According to r²SCAN+U, tetragonal Ba3CrO5 (I4/mcm, No. 140) has a max. atomic moment of 1.49 μ_B, a saturation magnetisation μ_0M_s of 0.00 T and an energy by which FM order is favored over the best competing order of -1 meV per magnetic atom.

According to DFT (r2SCAN), monoclinic NbO(PO4) (P2_1/c, No. 14) has a formation enthalpy of -2.69 eV/atom.

At the DFT (r2SCAN) level, rhombohedral Mg3Be4P4H2 (R-3m, No. 166) shows a formation enthalpy of -0.47 eV/atom.

According to hybrid DFT (HSE06), orthorhombic HfTi2Fe6Si3 (Immm, No. 71) has a theoretical minimum direct energy gap of 2.07 eV and a theoretical band gap with SOC of 2.00 eV.

According to DFT (r2SCAN), HfV4O12 (R-3) has a theoretical minimum direct energy gap of 2.27 eV.

At the DFT (r2SCAN) level, orthorhombic Sc3GeSe2 (Immm, No. 71) shows a G of 57 GPa and a Young's modulus of elasticity of 140 GPa.

According to DFT (r2SCAN), Ga(OH)2Cl (P21/c) has a formation enthalpy of -1.40 eV/atom.

According to hybrid DFT (HSE06), LuTaO4 (P2/c) has a theoretical minimum direct energy gap of 6.16 eV, a crystal density of 9.39 g/cm3 and a decomposition energy ΔEd (compound minus competing phases) of -60 meV atom⁻¹. As measured, LuTaO4 (phase not stated) has a density of 9.75 g/cm³.

According to r²SCAN+rVV10, Reuss's bound at 300 K, rhombohedral SiB6CP6 (R3m, No. 160) has a r2SCAN-calculated K_Reuss at 300 K of 171.4 GPa.

According to DFT (r2SCAN), the (210) surface of BaLaTi2O5N (Pmc21) has a surface formation energy of 1.13 J/m2.

According to DFT (r2SCAN), the (0001) facet of A-type Y2O3 has a surface formation energy of 0.91 J/m2. Experiment gives Y2O3 (cubic, Ia-3) a mean surface energy of 1.66 J/m² (surface enthalpy).

At the DFT (r2SCAN) level, Ba5Mg19Ge12 (P-62m) shows a V/N of 23.5 Å^3/atom.

At the DFT (r2SCAN) level, orthorhombic CsCuThSe2S (Cmcm, No. 63) shows a bulk elastic modulus of 32 GPa.

According to DFT (r2SCAN), cubic Tl4MoO5 (P2_13, No. 198) has a net spin moment of 0.00 Bohr magnetons per atom.

At the DFT (r2SCAN) level, the (310) facet of orthorhombic SrNd2Os3Si9 (Fmm2, No. 42) shows a vacuum work function of 4.04 eV.

At the r²SCAN+U, at the ground state's structure level, tetragonal La12Sc8Al11BO48 (I-4, No. 82) shows an estimated EC − E_5d(Ce³⁺) of 0.33 eV.

According to r²SCAN+rVV10, RbSn2As2 (P-3m1) (remark: with most of the surface rearranged) has an elongation of the equilibrium morphology of 1.2, a flatness of the crystal's equilibrium form of 1, a percentage of total facet area from the dominant form in the equilibrium morphology of 48 %, an average surface energy of the equilibrium crystal shape of 0.39 J/m2, an E_form (5 nm NP) of -0.230 eV/atom and an ECS sphericity of 0.90.

According to DFT (LDA), tetragonal Ta7Si5As6S (P-4m2, No. 115) has a bulk elastic modulus of 185 GPa.

At the DFT (r2SCAN) level, tetragonal NaLaVO4 (P4/nmm, No. 129) shows a bulk elastic modulus of 123 GPa.

At the r²SCAN+U level, tetragonal Ni3As4O8 (P-42_1c, No. 114) shows a G of 58 GPa and a Young's modulus of elasticity of 147 GPa.

According to r²SCAN+U+rVV10, Na7Fe9O18 (P-1) has a V/N of 11.0 Å^3/atom.

According to hybrid DFT (HSE06), trigonal Na2HfMoO6 (P-31c, No. 163) has a theoretical band-gap energy of 4.15 eV.

At the DFT (r2SCAN) level, the (0001) facet of trigonal Zr6Ta5C10O2 (P-3m1, No. 164) shows a vacuum work function of 4.98 eV.

At the DFT (r2SCAN) level, hexagonal CaW4Ru45Os6 (P-6m2, No. 187) shows a formation enthalpy of 0.03 eV/atom.

According to DFT (r2SCAN), the neutral v_N defect in tetragonal Hf26Nb2Mo4C19N13 (P4/mmm, No. 123) has a total magnetic moment difference (cell with one vacancy minus perfect cell) of 0.00 μ_B.

At the r²SCAN+U+rVV10 level, the (110) facet of monoclinic GaV3O8 (Cm, No. 8) shows a surface formation energy of 0.85 J/m2.

According to r²SCAN+rVV10, BiIn2O2F5 (Pnma) has a V/N of 12.9 Å^3/atom.

According to r²SCAN+rVV10, hexagonal RbScTe2 (P6_3/mmc, No. 194) has a G of 20 GPa and a Young's modulus of elasticity of 51 GPa.

At the hybrid DFT (HSE06) level, monoclinic Pb3TiO5 (P2_1, No. 4) shows a theoretical band-gap energy of 3.60 eV.

At the DFT (r2SCAN) level, tetragonal MnReO5 (I-4, No. 82) shows a net spin moment of 0.00 Bohr magnetons per atom.

At the r²SCAN+rVV10 level, the (113) facet of tetragonal TiCoGa5 (P4/mmm, No. 123) (ISPIN = 1) shows a surface formation energy of 1.36 J/m2.

According to DFT (r2SCAN), copper dissolved at low concentration in cubic Hf3ZrC4 (Pm-3m, No. 221) has a solution energy of Cu relative to its pure element of 2.46 eV, a solution enthalpy ΔH_sol of Cu at the solid solubility limit of 2.48 eV, a Cu impurity relaxation volume Ω_rel of 10.0 Å^3 and an enthalpy of solution at saturation relative to that from the pure element of 0.03 eV.